According to DFT (r2SCAN), Al3C2N (P3m1) has a mean atomic volume of 11.1 Å^3/atom.
At the DFT (r2SCAN) level, B2 Cd3 O6 (R-3c) shows a formation enthalpy of -1.87 eV atom⁻¹.
At the DFT (r2SCAN) level, Cu2 Mn3 Te4 (Pna2$_{1}$) shows a maximum local magnetic moment of 4.40 μ_B, a net magnetization of 0.00 T and a magnetic energy difference ΔE = E$_{other}$ − E$_{FM}$ (lowest-energy other order) of -130.7 meV per magnetic atom.
At the DFT (r2SCAN) level, Ba3V4Ag3 (C2/m) shows a density of 5.75 g/cm³, an energy relative to competing phases of 223 meV/atom, an E$_{coh}$ per atom of 3.28 eV atom⁻¹ and a DOS(E$_{F}$) of 0.74 per eV per atom.
At the DFT (r2SCAN) level, O2 Sr1 (I4/mmm) shows a total magnetic moment per atom of 0.00 μB/atom.
According to r²SCAN+rVV10, Hf1 Ir1 Si1 Te6 (P3m1) (treated as non-magnetic) has a mean atomic volume of 27.3 Å^3/atom.
At the DFT (r2SCAN) level, In2 O5 Si1 (P2$_{1}$/c) shows a mean atomic volume of 13.2 Å^3/atom.
At the DFT (r2SCAN) level, Ca1 Cd4 O5 (I4/m) shows a mean atomic volume of 13.2 Å^3/atom.
According to DFT (r2SCAN), As1 Cu1 F7 Sr1 (P-1) (remark: the magnetic order is undecided) has a maximum local magnetic moment of 0.79 μ_B, a net magnetization of 0.08 T and a magnetic energy difference ΔE = E$_{other}$ − E$_{FM}$ (lowest-energy other order) of 0.0 meV per magnetic atom.
According to DFT (r2SCAN), Mn1 N5 Zr3 (C2/m) has a density of 6.40 g/cm³, an energy relative to competing phases of 116 meV/atom, an E$_{coh}$ per atom of 6.34 eV atom⁻¹ and a DOS(E$_{F}$) of 0.13 per eV per atom.
According to diffusion Monte Carlo on cohesion (with LDA's fixed nodes, against r²SCAN), As1 Cs1 Rb2 (Fm-3m) has a change in cohesive energy on going from DFT to diffusion QMC of 0.08 eV atom⁻¹.
At the DFT (r2SCAN) level, the (112) surface of NiTh4N4 (I4/mmm) (no spin) shows an E$_{vac}$ − E$_{F}$ of 2.39 eV.
According to rev-vdW-DF2, Br1 N1 Si1 (Pca2$_{1}$) has a formation enthalpy of -1.01 eV atom⁻¹.
According to r²SCAN+U, Fe9 Mn3 O16 (P2$_{1}$/m) has a formation enthalpy of -1.78 eV atom⁻¹.
According to DFT (r2SCAN), TiMn2Rh (P4/mmm) has a formation enthalpy of -0.43 eV atom⁻¹.
According to DFT (r2SCAN), Fe2 Ge1 O5(010) surface (Pnnm) has an ionization energy of 6.94 eV.